DFT results

1. elementary step SiCl4* → SiCl3* + Cl* on the Si termination of Mo3Si(110) at 14.8 nm⁻² F precoverage, 1.35 nm² surface supercell: harmonic transition-state theory on optB88-vdW//rev-vdW-DF2 (remark: the same calculation in rev-vdW-DF2 missed its lab check on clean surfaces' barriers; the layer has a lower arrangement that the search missed; the barrier may be too high, as the path starts above the reactants' lowest state; the surface itself rearranges; the layer rearranges into a higher form than its reference, and a lower one may exist; may include a further rebuilding of the surface; no saddle was found on the path) log10 of the reaction probability per collision from the gas (300 °C, if the layer doesn't block it) -18.3
2. reaction Ir(hfac)(CO)2* → Ir(hfac)(CO)* + CO* on Ir(211) precovered with 7.7 CO per nm², 1.82 nm² cell, hfac: hexafluoroacetylacetonate: harmonic transition-state theory on optB88-vdW//rev-vdW-DF2 (remark: the same calculation in rev-vdW-DF2 missed its lab check on clean surfaces' barriers; may be too fast, as any rise to the separated fragments isn't counted) log10 of the reaction probability per collision from the gas (300 °C, if the layer doesn't block it) 0.0
3. elementary step TaF5* → TaF4* + F* on the Al termination of Al3Ta(110) at 17.9 nm⁻² Ta precoverage, 1.4 nm² surface supercell: harmonic transition-state theory on RPBE//rev-vdW-DF2 (remark: may be too fast, as any rise to the separated fragments isn't counted) log10 of the reaction probability per collision from the gas (300 °C) 0.0
4. surface reaction (CH3)2NNH2_ads → CH3N(CH2)NH2_ads + H_ads on Rh(111) with 3.0 × 10¹⁴ cm⁻² of preadsorbed PF3, 1.01 nm² surface supercell: harmonic transition-state theory on r2SCAN+rVV10//rev-vdW-DF2 (remark: the same calculation in rev-vdW-DF2 missed its lab check on clean surfaces' barriers; the barrier may be too high, as the path starts above the reactants' lowest state; the layer rearranges into a higher form than its reference, and a lower one may exist; any barrier to entering the layer is left out; the slab's lower magnetic state isn't used; may be too fast, as any rise to the separated fragments isn't counted) log10 of the reaction probability per collision from the gas (300 °C, if the layer doesn't block it) 0.0
5. the reaction O2* → 2 O* on Ru(0001) precovered with 2.9 PF3 per nm², 1.02 nm² cell: harmonic transition-state theory on optB88-vdW//rev-vdW-DF2 (remark: the same calculation in rev-vdW-DF2 missed its lab check on clean surfaces' barriers; any barrier to entering the layer is left out; the saddle is mainly another motion than the bond's breaking) log10 of the reaction probability per collision from the gas (300 °C, if the layer doesn't block it) 0.0
6. SiHCl3(ads) → SiCl3(ads) + H(ads) on MoSi2(112) (tetragonal, Si termination, Br precoverage 6.5 nm⁻²), 1.24 nm² surface supercell: harmonic transition-state theory on rev-vdW-DF2 (remark: this method missed its lab check on clean surfaces' barriers; the layer has a lower arrangement that the search missed; the surface itself rearranges; counts from the reactant's rearranged layer; the top may be too high, as its layer is in a higher form than the reactant's; may be too fast, as any rise to the separated fragments isn't counted) log10 of the reaction probability per collision from the gas (300 °C, if the layer doesn't block it) -15.2
7. splitting of surface-bound N2H4 into 2 surface-bound NH2 fragments on the (321) face of molybdenum already carrying 9.0 CO per square nanometer, 1.11 nm² surface supercell: harmonic transition-state theory on RPBE//rev-vdW-DF2 (remark: the layer has a lower arrangement that the search missed; counts from the reactant's rearranged layer; the search may have missed a lower arrangement of the layer; any barrier to entering the layer is left out) log10 of the reaction probability per collision from the gas (300 °C, if the layer doesn't block it) 0.0
8. the reaction Ru(CO)5* → Ru(CO)4* + CO* on Al-terminated RuAl(100) precovered with 3.1 CH3CH(CH2)CH3 per nm², 1.61 nm² cell: harmonic transition-state theory on RPBE//rev-vdW-DF2 (remark: may be too fast, as any rise to the separated fragments isn't counted) log10 of the reaction probability per collision from the gas (300 °C, if the layer doesn't block it) -22.4
9. the reaction Al(CH3)2Cl* → Al(CH3)2* + Cl* on Al/Ni-terminated NiAl(110) precovered with 3.2 PF3 per nm², 0.94 nm² cell: harmonic transition-state theory on RPBE//rev-vdW-DF2 (remark: no saddle was found on the path; may be too fast, as any rise to the separated fragments isn't counted) log10 of the reaction probability per collision from the gas (300 °C, if the layer doesn't block it) -14.3
10. the reaction Si2Cl6* → 2 SiCl3* on Si-terminated NiSi2(111) precovered with 5.2 CH2CHCH2 per nm², 1.15 nm² cell: harmonic transition-state theory on r2SCAN+rVV10//rev-vdW-DF2 (remark: the same calculation in rev-vdW-DF2 missed its lab check on clean surfaces' barriers; the layer has a lower arrangement that the search missed; the barrier may be too high, as the path starts above the reactants' lowest state; the surface itself rearranges; the layer rearranges into a higher form than its reference, and a lower one may exist; the search may have missed a lower arrangement of the layer; the barrier may be too low, as DFT didn't follow the whole path; may be too fast, as any rise to the separated fragments isn't counted) log10 of the reaction probability per collision from the gas (300 °C, if the layer doesn't block it) -58.1
11. elementary step AlCl3* → AlCl2* + Cl* on the Al-terminated (001) surface of θ-phase CuAl2 at a preadsorbed I coverage of 6.8 nm⁻², 1.46 nm² surface supercell: harmonic transition-state theory on r2SCAN+rVV10//rev-vdW-DF2 (remark: the same calculation in rev-vdW-DF2 missed its lab check on clean surfaces' barriers; the saddle has no imaginary mode on a rigid slab; the surface itself rearranges; the layer rearranges into a higher form than its reference, and a lower one may exist; any barrier to entering the layer is left out; may be too fast, as any rise to the separated fragments isn't counted) log10 of the reaction probability per collision from the gas (300 °C, if the layer doesn't block it) -8.1
12. elementary step SiH2Cl2* → SiH2Cl* + Cl* on the Si termination of CoSi2(111) at 5.4 nm⁻² Co precoverage, 1.12 nm² surface supercell: harmonic transition-state theory on r2SCAN+rVV10//rev-vdW-DF2 (remark: the same calculation in rev-vdW-DF2 missed its lab check on clean surfaces' barriers; the barrier may be far too high, as the path may not begin at the reactant's lowest pose; may include the slab's own magnetism; the program warned about an electronic state) log10 of the reaction probability per collision from the gas (300 °C) -0.1
13. the reaction Sc(acac)3* → Sc(acac)2* + acac* on Al/Sc-terminated Al3Sc(111) precovered with 10.3 Sc per nm², 2.03 nm² cell, acac: acetylacetonate: harmonic transition-state theory on RPBE//rev-vdW-DF2 (remark: the saddle has no imaginary mode on a rigid slab; may be too fast, as any rise to the separated fragments isn't counted) log10 of the reaction probability per collision from the gas (300 °C) 0.0
14. SiCl3–Cl bond-breaking step SiCl4* → SiCl3* + Cl* on Si-terminated t-WSi2(112) with 4.0 N(CH3)2 nm⁻² preadsorbed, 1.24 nm² surface supercell: harmonic transition-state theory on RPBE//rev-vdW-DF2 (remark: the barrier may be too low, as DFT didn't follow the whole path; may be too fast, as any rise to the separated fragments isn't counted) log10 of the reaction probability per collision from the gas (300 °C, if the layer doesn't block it) -14.4
15. decomposition of adsorbed Si3H8 to adsorbed SiH3SiHSiH3 and adsorbed H on silicon-terminated C54 TiSi2(111) with 5.9 preadsorbed iodine atoms per square nanometer, 1.36 nm² surface supercell: harmonic transition-state theory on optB88-vdW//rev-vdW-DF2 (remark: the same calculation in rev-vdW-DF2 missed its lab check on clean surfaces' barriers; the layer has a lower arrangement that the search missed) log10 of the reaction probability per collision from the gas (300 °C, if the layer doesn't block it) -10.5
16. reaction CoCp2* → Co(cyclo[CCHCHCHCH])(Cp)* + H* on Co/Si-terminated CoSi(100) precovered with 5.1 CH3 per nm², 1.56 nm² surface supercell: harmonic transition-state theory on optB88-vdW//rev-vdW-DF2 (remark: the same calculation in rev-vdW-DF2 missed its lab check on clean surfaces' barriers; any barrier to entering the layer is left out; may be too fast, as any rise to the separated fragments isn't counted) log10 of the reaction probability per collision from the gas (300 °C, if the layer doesn't block it) 0.0
17. the reaction Pt(CH2CHCH2)2* → Pt(CH2CHCH2)* + CH2CHCH2* on Si-terminated PtSi(011) (axes b < a < c) precovered with 3.8 CH2CHCH2 per nm², 1.58 nm² cell: harmonic transition-state theory on r2SCAN+rVV10//rev-vdW-DF2 (remark: the same calculation in rev-vdW-DF2 missed its lab check on clean surfaces' barriers; the layer rearranges into a higher form than its reference, and a lower one may exist; any barrier to entering the layer is left out; no saddle, and the path may rise further; may be too fast, as any rise to the separated fragments isn't counted) log10 of the reaction probability per collision from the gas (300 °C, if the layer doesn't block it) 0.0